Calculated properties

monoclinic RbTi$_5$Se$_8$ (space group C2/m), neutral selenium vacancy (site 1 of 4), supercell of 28 atoms by PBEsol+DMFT => highest long-lived on-site d-electron moment in the paramagnetic (PM) phase 0.456 μ_B, largest instantaneous d-electron local moment 1.614 μ_B
tetragonal Co$_8$PdS$_8$ (space group I4/mmm), nickel at the cobalt position, 1 out of 16 by r²SCAN => unit-cell parameter a 7.009 Å, unit-cell edge length c 9.919 Å, average bond length at the dopant site (4 nearest neighbors) 2.190 Å, volumetric strain based on volume per atom 0.393 %